First-principles data

crystal, space group, system, method, remark, result
the gas-phase dissociation AlMe2(hmds) → AlMe(hmds) + CH3, -, hmds: bis(trimethylsilyl)amido, r2SCAN-D4//ωB97X-D3(BJ), not checked against measurements, 0 K bond dissociation energy 3.31 eV
Al3 Pd2, P-3m1, "free-standing 0.44 nm diameter [10-10] nanowire, 7 atoms per unit cell, composition Al4Pd3", r2SCAN, "partly reconstructed from the ideal cut; magnetic here, unlike the bulk, perhaps spuriously; another spin state competes", max. site magnetic moment 0.03 μB; minimum atomic magnetic moment m_min (negative when opposite to the largest moment) 0.01 μB; net magnetic moment per 7-atom cell (sum of atomic moments) 0.13 μB
interstitial H in non-crystalline Sn-Zn oxide of metal ratio Sn:Zn = 2:1, -, "per-site values, averaged", DD-PBE0 + transition-state theory with r2SCAN prefactors, a learned potential made the glass; not checked against measurements, "log₁₀ Γ (Γ in s⁻¹), minimum-barrier O-to-O proton hop, charge +1, T = 100 °C 5.6; log₁₀ Γ (Γ in s⁻¹), minimum-barrier O-to-O proton hop, charge +1, T = 250 °C 7.7; log₁₀ Γ (Γ in s⁻¹), minimum-barrier O-to-O proton hop, charge +1, T = 400 °C 8.9"
AlN(0001) with a 3:4 ratio of adsorbed F to top-layer Al, -, "surface F atom (bonded to Al; 0.1 Å below the adsorbate-free surface's top heavy atom; one of 6 alike) beside intact adsorbed acetylacetone (enol), adsorbed at a surface density of 1.00 × 10¹⁴ per cm²", r2SCAN ΔSCF on r2SCAN+rVV10 geometries, "its lab check passed, but had no case like this; the slab has an unscreened polarization field; the slab's own field lowers the top's lines by roughly 0.55 eV against the substrate's; a bond of the surface opens", "F 1s core ionization energy (relative to the vacuum level of the surface with no adsorbate, calibrated using one experimental peak) 690.32 eV"
ordered inverse spinel zinc orthostannate, P4_122, cobalt interstitial (Co_i), DD-RSH-CAM, the guest may have taken a host atom's site; this charge state isn't settled, distance between Co and its nearest neighbor O in the +3 charge state 1.94 Å; distance between Co and its nearest neighbor O in the +2 charge state 2.05 Å
reaction Ru(dmbd)(CO)3* → Ru(CH3C(CH2)C(CH2)CH2)(CO)3* + H* on Ru(10-15) precovered with 11.8 H per nm², -, "1.69 nm² cell, dmbd: 2,3-dimethylbutadiene", harmonic transition-state theory on RPBE//rev-vdW-DF2, "may be too fast, as any rise to the separated fragments isn't counted", "common logarithm of the reaction probability per surface collision from the gas phase at 300 °C, layer blocking not included -28.1"
hafnon (hafnium silicate), -, "vanadium substituting for hafnium, charge -1, spin 1, about Cs symmetry, nucleus: O with 1 Si at 1.62 Å, 1 V at 2.01 Å and 1 Hf at 2.20 Å, 2.01 Å from the atom with the most spin", PBEsol on HSE06 geometries, -, isotropic ¹⁷O hyperfine constant A_iso 6.90 MHz; ¹⁷O anisotropic hfi parameter (A∥ − a)/2 -1.04 MHz; electric quadrupole interaction constant eQV_zz/h of O-17 2.93 MHz; Voronoi atomic spin population ρ 0.034 electrons
"single Mg adatom on hydroxylated monoclinic HfO2(-111), with 2.3 terminal OH and 2.3 bridging OH per nm²", -, not reacted with the substrate, PBEsol, the same calculation in r2SCAN+rVV10 missed its lab check, Eb = E_slab + E_atom − E_slab+atom 0.65 eV